| Compound | Case | Theory | Remark | ¹⁷O quadrupole coupling C_Q (eQV_zz/h) [MHz] |
|---|---|---|---|---|
| amorphous InGaZnO4 (cooled at 270 K/ps) | O atom (bonded to 1 In, 1 Ga and 2 Zn at 1.84 to 2.46 Å), defect-free, quenched sample 2 | HSE06 on r2SCAN geometries | such values missed their lab check; a learned potential made the glass | 3.12 |